DFT results

compound & symmetry & functional & density of states within about 0.4 eV of the Fermi level [states/eV per atom] & spin polarisation near the Fermi level [%] & largest spin moment on one atom [μB] \\
\hline
FePtPdNi & Pmmm & PBEsol & 0.986 & -51.41 & 3.189 \\